amorphous Ge5P15Se35Te45 / r2SCAN with HSE06's shift (remark: a learned potential made the glass; this method failed a lab check: Tauc gap, between like materials) / calculated optical band gap Eg from the Tauc plot: 0.835 eV
amorphous Si45Y29Al17B9 oxynitride with 25% N / r2SCAN+rVV10 (remark: a learned potential made the glass) / material density: 3.526 g cm⁻³ / Young modulus: 111 GPa / avg. CN of cations: 4.67 / mean nearest-neighbour bond distance: 1.945 Å / ΔEf: -2.74 eV per atom
amorphous Si0.53B0.19Na0.18Zr0.1O1.635 / r2SCAN (remark: a learned potential made the glass) / εs: 5.55
amorphous P5Se82Te13 / r2SCAN with HSE06's shift (remark: a learned potential made the glass; this method failed a lab check: Tauc gap, between like materials) / calculated optical band gap Eg from the Tauc plot: 1.19 eV
amorphous SiBMgOxNy (Si:B:Mg = 51:27:22, O:N = 85:15) / r2SCAN+rVV10 (remark: a learned potential made the glass) / mean nearest-neighbour bond distance: 1.698 Å / ΔEf: -2.53 eV per atom
amorphous Hf0.5La0.5O1.75 / r2SCAN with HSE06's shift (remark: a learned potential made the glass) / calculated optical band gap Eg from the Tauc plot: 5.41 eV / refractive index (633 nm): 2.064
amorphous Ge25In20As6Se49 / r2SCAN with HSE06's shift (remark: a learned potential made the glass) / refractive index (1550 nm): 3.483
amorphous As24Ge11.5S38.7Te25.8 / a learned potential / mass density ρm: 3.928 g cm⁻³ / number of atoms per unit volume: 33.01 atoms/nm³ / average number of nearest neighbors per atom: 2.51
amorphous Co74Ta11Zr15 / r2SCAN (remark: a learned potential made the glass) / material density: 9.698 g cm⁻³ / average number of nearest neighbors per atom: 12.5 / mean nearest-neighbour bond distance: 2.665 Å / ΔEf: -0.0126 eV per atom
amorphous Ge11Sb29Se35Te25 / r2SCAN with HSE06's shift (remark: a learned potential made the glass; this method failed a lab check: Tauc gap, between like materials) / calculated optical band gap Eg from the Tauc plot: 0.935 eV
amorphous HfOxNy (O:N = 67:33) / r2SCAN+rVV10 (remark: a learned potential made the glass) / material density: 10.03 g cm⁻³ / Young modulus: 162 GPa / avg. CN of cations: 6.12 / mean nearest-neighbour bond distance: 2.133 Å / ΔEf: -3.03 eV per atom
amorphous B35Co40Fe25 / r2SCAN (remark: a learned potential made the glass) / material density: 7.558 g cm⁻³ / average number of nearest neighbors per atom: 11.8 / mean nearest-neighbour bond distance: 2.344 Å / ΔEf: -0.0518 eV per atom
amorphous B47N47H6 at 2.280 g/cm³ / r2SCAN (remark: a learned potential made the glass) / εs: 5.93
amorphous Te0.75Ge0.25 / r2SCAN+rVV10 (remark: a learned potential made the glass) / material density: 5.431 g cm⁻³ / Young modulus: 20.5 GPa / average number of nearest neighbors per atom: 2.58 / mean nearest-neighbour bond distance: 2.703 Å / ΔEf: 0.0680 eV per atom
amorphous SiTaYOxNy (Si:Ta:Y = 47:38:15, O:N = 60:40) / a learned potential / mass density ρm: 5.348 g cm⁻³ / number of atoms per unit volume: 72.88 atoms/nm³ / cation coordination number (average): 4.857
amorphous Si0.56La0.36Ti0.08O1.82 / r2SCAN+rVV10 (remark: a learned potential made the glass) / material density: 4.092 g cm⁻³ / Young modulus: 70.6 GPa / avg. CN of cations: 5.26 / mean nearest-neighbour bond distance: 2.098 Å / ΔEf: -3.31 eV per atom
amorphous Si0.56K0.3B0.14O1.48 / r2SCAN with HSE06's shift (remark: a learned potential made the glass) / calculated optical band gap Eg from the Tauc plot: 6.31 eV / refractive index (633 nm): 1.473
amorphous Bi0.61Ti0.39O1.695 / r2SCAN+rVV10 (remark: a learned potential made the glass) / material density: 7.224 g cm⁻³ / Young modulus: 66.3 GPa / avg. CN of cations: 5.51 / mean nearest-neighbour bond distance: 2.173 Å / ΔEf: -2.19 eV per atom
amorphous Mg69Si31 / r2SCAN (remark: a learned potential made the glass) / material density: 2.060 g cm⁻³ / average number of nearest neighbors per atom: 11.3 / mean nearest-neighbour bond distance: 3.029 Å / ΔEf: 0.00491 eV per atom
amorphous Ti0.62Bi0.24Ta0.14O1.95 / r2SCAN with HSE06's shift (remark: a learned potential made the glass) / calculated optical band gap Eg from the Tauc plot: 3.90 eV / refractive index (633 nm): 2.369
amorphous HfLuAlOxNy (Hf:Lu:Al = 83:12:5, O:N = 50:50) / r2SCAN with HSE06's shift (remark: a learned potential made the glass) / calculated optical band gap Eg from the Tauc plot: 3.41 eV / refractive index (633 nm): 2.425
amorphous Si–C–N–H (20 at.% Si, 15 at.% C, 15 at.% N and 50 at.% H, 1.831 g/cm3) / r2SCAN+rVV10 (remark: a learned potential made the glass) / Young modulus: 57.6 GPa / mean nearest-neighbour bond distance: 1.792 Å / ΔEf: -0.359 eV per atom / calculated pressure: 1.7 GPa
amorphous Si40C35H25 at 2.085 g/cm³ / r2SCAN+rVV10 (remark: a learned potential made the glass) / Young modulus: 130 GPa / mean nearest-neighbour bond distance: 1.927 Å / ΔEf: 0.117 eV per atom / calculated pressure: -6.2 GPa
amorphous SiAlLaOxNy (Si:Al:La = 54:24:22, O:N = 80:20) / HSE06 (remark: a learned potential made the glass) / calculated gap with tail states: 4.63 eV